An O atom (bonded to 2 In and 1 Zn; to 1 In and 2 Zn without the defect; 2.29 Å from the defect) at an O vacancy holding one H (charge +1; as H on metal; the missing O was bonded to 3 In and 1 Zn; nearest metals In at 1.9 Å, Zn at 2.0 Å, In at 2.5 Å, In at 3.1 Å and Zn at 3.5 Å) in amorphous In-Ga-Zn oxide (In:Ga:Zn = 4:2:3) was studied in r2SCAN (remark: not checked against measurements; a learned potential made the glass; without the cell's charged background, about 0.2 eV higher per unit of positive charge; with the core hole its sign may differ), where its initial-state O 1s core-level binding energy shift relative to the O average in the defect-free film equals -0.09 eV and its initial-state chemical shift of the O 1s XPS binding energy from the same atom's defect-free value equals 0.49 eV.
Within optB88-vdW//rev-vdW-DF2, the reaction Ru(C6H6)(chd)* → Ru(chd)* + C6H6* on Ru/Si-terminated CsCl-type RuSi(110) (chd: 1,3-cyclohexadiene) (remark: the same calculation in rev-vdW-DF2 missed its lab check; only an estimate, as no saddle converged) is found to have an intrinsic activation energy of the surface step, from the adsorbed reactant of 2.12 eV and a transition-state energy relative to the gas-phase reactant of 1.21 eV.
the gas-phase ion-pair dissociation e⁻ + AlHBr₂ → AlBr₂⁺ + H⁻ + e⁻ was studied in B2GP-PLYP-D3(BJ)//ωB97X-D3(BJ) (remark: not checked against measurements), where its thermochemical reaction threshold ΔE(0 K) equals 10.41 eV.
Within r²SCAN ΔSCF, an interstitial Li atom (Liᵢ) in wurtzite ZnO (charge +1, atom: Zn with 4 O at 1.90 to 2.05 Å and 1 Li at 2.40 Å, 2.4 Å from the defect) (remark: such values missed their lab check, which had only other elements) is found to have a Zn 2p binding energy shift with respect to the pristine bulk of 0.73 eV, an initial-state Zn 2p binding-energy shift with respect to the pristine crystal of 0.81 eV and a final-state term of the Zn 2p CLS (referenced to the defect-free bulk) of -0.08 eV.